First-principles data

Substitutional Cl on the S site (site 4 of 4) in a sheet of Hf3 S4 Se4 Ti1 (on 1 of 12 sublattice sites) was studied in r²SCAN+rVV10 (remark: doubtful), where its net spin moment of the cell equals 0.989 μB and its largest spin moment on one atom equals 0.250 μB.
Substitutional Ge on the Al site in Al1 La1 O3 (Imma) (x_Ge = 25%) was studied in DFT (r2SCAN) (remark: doubtful), where its net spin moment of the cell equals 0.415 μB and its largest spin moment on one atom equals 0.061 μB.
Cr substituting for Al in AgAlTe2 (I-42d) (1 in 10) was studied in PBEsol+SOC, where its net spin moment of the cell equals 3.045 μB, its largest spin moment on one atom equals 3.292 μB and its largest orbital moment on one atom, in size equals 0.042 μB.
A neutral Au interstitial in RbAuI4O12 (P1) (36-atom cell) was studied in DFT (PBEsol) (remark: doubtful: it relaxed to a cell whose proportions differ from the given one's by over 8%), where its net spin moment of the cell equals 1 μB and its largest spin moment on one atom equals 0.450 μB.
Te substituting for Ta in ferroelectric LiTaO3 (R3c) (7.14% Te) was studied in DFT (PBEsol), where its net spin moment of the cell equals 1 μB and its largest spin moment on one atom equals 0.156 μB.
Within r²SCAN+rVV10, In7 Ni1 Se8 (Cm) (pair in the far arrangement) (remark: doubtful: the moment doesn't fit the electron count, so bands are partly filled on this k-mesh) is found to have a net spin moment of the cell of 2.133 μB and a largest spin moment on one atom of 0.952 μB.
N substituting for O (site 1 of 2) in Li2H4O2BrI (Pmm2) (1 in 8) was studied in AM05, where its net spin moment of the cell equals 0.999 μB and its largest spin moment on one atom equals 0.525 μB.
Substitutional Sn on the Ga site in Cs1 Ga1 S3 (P2_1/c) (on 1 of 8 sublattice sites) was studied in DFT (PBEsol), where its net spin moment of the cell equals 1 μB and its largest spin moment on one atom equals 0.173 μB.
Within GAM, substitutional Cd on the In site in F6 Ga1 In1 (R-3) (on 1 of 4 sublattice sites) is found to have a net spin moment of the cell of 1 μB and a largest spin moment on one atom of 0.108 μB.
A neutral Ge interstitial in Ge7Si (Pm) (64-atom cell) was studied in SOGGA (remark: doubtful: the moment doesn't fit the electron count, so bands are partly filled on this k-mesh), where its net spin moment of the cell equals 0.513 μB and its largest spin moment on one atom equals 0.066 μB.
Substitutional Pb on the Ga site (site 1 of 3) in Al1 As2 Ga1 (P3m1) (on 1 of 12 sublattice sites) was studied in DFT-LDA (remark: doubtful), where its net spin moment of the cell equals 0.348 μB and its largest spin moment on one atom equals 0.055 μB.
Substitutional Sn on the Nb site in Al1 Ba2 Nb1 O6 (Fm-3m) (on 1 of 4 sublattice sites) was studied in optB88-vdW (remark: doubtful), where its net spin moment of the cell equals 0.002 μB and its largest spin moment on one atom equals 0.000 μB.